| Formula | Space group | Theory | Result |
|---|---|---|---|
| Am4Zr3TiO14 | R-3m | r²SCAN | shortest Ti–O distance 1.98 Å; shortest Zr–O distance 2.09 Å; shortest Am–O distance 2.28 Å |
| Ca3In12Sn | #123 | r²SCAN | In–In nearest-neighbor distance 3.26 Å; shortest Ca–In distance 3.32 Å; shortest In–Sn distance 3.32 Å |
| HT-clinoenstatite magnesium metasilicate | - | r²SCAN | shortest Si–O distance 1.59 Å; shortest Mg–O distance 2.01 Å |
| Cr3PtB3 | Cmcm | r²SCAN | B–B nearest-neighbor distance 1.74 Å; shortest Pt–B distance 2.18 Å; shortest Cr–B distance 2.24 Å |
| LaNiZn11 | C2/m | r²SCAN | shortest Ni–Zn distance 2.49 Å; Zn–Zn nearest-neighbor distance 2.49 Å; shortest La–Zn distance 3.18 Å |
| FePt2 | #63 | r²SCAN | shortest Fe–Pt distance 2.62 Å |
| Ag2GaMgTe4 | #82 | r²SCAN+rVV10 | shortest Ga–Te distance 2.62 Å; shortest Ag–Te distance 2.74 Å; shortest Mg–Te distance 2.78 Å |
| TaRu2 | Pnma | r²SCAN | shortest Ta–Ru distance 2.61 Å |
| InPS3Se | #1 | r²SCAN+rVV10 | shortest P–S distance 2.05 Å; shortest P–Se distance 2.21 Å; shortest In–S distance 2.50 Å |
| Mg3Pd12Ti | #123 | r²SCAN | Pd–Pd nearest-neighbor distance 2.72 Å; shortest Ti–Pd distance 2.72 Å; shortest Mg–Pd distance 2.77 Å |
| F6MgMnNa2 | #14 | r²SCAN+U | shortest Mg–F distance 1.98 Å; shortest Mn–F distance 2.10 Å; shortest Na–F distance 2.27 Å |
| SrMn2Cl6 | P-31m | r²SCAN+U+rVV10 | shortest Mn–Cl distance 2.54 Å; shortest Sr–Cl distance 2.89 Å |